Simulation summary

Crystal & Space group & Case & Functional & Remark & Result & experiment \\
\hline
Sc3As2 & #62 & neutral Sc vacancy (site 1 of 3), 40-atom cell, As-rich & GGA-PBEsol & - & formation energy E_f 0.73 eV & - \\
Mg2Y2Cu & #72 & (100) slab, 12.7 Å film & BEEF-vdW & - & density of states N(E) averaged over approximately EF ± 0.2 eV 0.955 states/eV per atom & - \\
Mo6GaSi & #200 & Al on the Si site, 1 in 4 & GGA-PBEsol & - & substitution energy 0.55 eV & - \\
Rb3AuSn4 & #59 & Ni on the Au site, 1 in 4 & r²SCAN & - & calculated largest energy gap near the Fermi level 0.437 eV; calculated energy gap between occupied and unoccupied states 0.000 eV & - \\
hP12-WB2 & #194 & Co on the W site, 1 in 16 & SOGGA11 & - & density of states N(E) averaged over approximately EF ± 0.4 eV 0.298 states/eV per atom & - \\
Hg3STe2 & #44 & (100) slab, 8.9 Å film & r²SCAN+D4 & - & ionization potential 5.32 eV & - \\
ordered Hf0.125Zr0.875N & #187 & O on the N site (site 1 of 4), 4.17% O & r²SCAN & - & density of states N(E) averaged over approximately EF ± 0.4 eV 0.266 states/eV per atom & - \\
Y2CuAl3 & #194 & (10-10) slab, 14.3 Å film & r²SCAN & - & γ_surf 1.32 J m⁻² & - \\
Fe3Si4 & #12 & (001) slab, 4.4 Å film & GGA-PBEsol & - & density of states N(E) averaged over approximately EF ± 0.2 eV 0.857 states/eV per atom; spin polarisation in the vicinity of the Fermi level -29.84 %; largest on-site spin moment 1.291 μB & - \\
Ag8Sn3 & C2/m & Al substituting for Sn (next to 11 Ag and 1 Sn), 1 in 9 & r²SCAN & - & density of states N(E) averaged over approximately EF ± 0.4 eV 0.288 states/eV per atom & - \\
HfO2 & #12 & (001) slab, 8.1 Å film & GGA-PBEsol & - & electron affinity χ 3.85 eV & HfO2 (phase not stated): electron affinity = 2.7 eV \\
Ti2VN3 & #11 & - & GGA-PBEsol & - & formation energy -1.71 eV/atom & - \\
ZnAlGaSe2S2 & #16 & - & MS1 & - & alloy formation enthalpy from the P-42m parent compounds ZnGa2Se2S2 and ZnAl2Se2S2 1.121 meV atom⁻¹ & - \\
YSc3C2S2 & #156 & - & HSE06 & - & calculated largest energy gap near the Fermi level 0.488 eV; calculated energy gap between occupied and unoccupied states 0.488 eV & - \\
Y4PtZn2Al & #166 & - & r²SCAN+SOC & doubtful: it includes the strain energy of another functional's geometry & formation energy -0.66 eV/atom & - \\
Ca2Cu4Zn3Al & #115 & neutral Ca vacancy, 30-atom cell & SOGGA11 & - & density of states N(E) averaged over approximately EF ± 0.4 eV 0.447 states/eV per atom & - \\
Mg2Rh5CoB2 & #127 & Cu on the Mg site, 1 in 8 & GGA-PBEsol & - & density of states N(E) averaged over approximately EF ± 0.4 eV 0.606 states/eV per atom; spin polarisation in the vicinity of the Fermi level -33.01 %; total spin moment per cell 11.06 μB; largest on-site spin moment 2.038 μB & - \\
Nb4Co5NiAl2 & #38 & - & MACE-MPA-0 (machine-learned potential) & - & formation energy -0.33 eV/atom & - \\
Cd6SSe3Te2 & Cm & neutral F interstitial, 24-atom cell, from the pure elements & r²SCAN+D4 & doubtful: it includes the strain energy of another functional's geometry & formation energy E_f -1.97 eV & - \\
ordered Ge0.5Si3.5C & #160 & - & WC & - & density of states N(E) averaged over approximately EF ± 0.4 eV 0.102 states/eV per atom & - \\
BaAl2Ge2 & #139 & Si on the Ge site, 1 in 10 & SOGGA & - & density of states N(E) averaged over approximately EF ± 0.4 eV 0.252 states/eV per atom & - \\
Ca2PtO4 & Pbam & (100) surface, 8.6 Å film & HISS+SOC & doubtful: it includes the strain energy of another functional's geometry & γ_surf 2.11 J m⁻² & - \\
WNi2Pt4Cu5 & Cm & - & SevenNet-l3i5 (machine-learned potential) & doubtful: it relaxed to a cell whose proportions differ from the given one's by over 8% & G_Hill 54.28 GPa; polycrystalline Young's modulus (Hill) 148.7 GPa; highest phonon frequency at q = 0 for the cell used in the calculation 230.4 cm-1; alloy formation enthalpy from the Cmmm parent compounds WPt6Cu5 and WNi6Cu5 -27.17 meV atom⁻¹; νH 0.369; aggregate compressional wave velocity VP 4.248 km/s & - \\
LaRhNiSnSb & #67 & Bi on the Sb site, 1 in 6 & MS1 & doubtful: it includes the strain energy of another functional's geometry & substitution energy 1.01 eV & - \\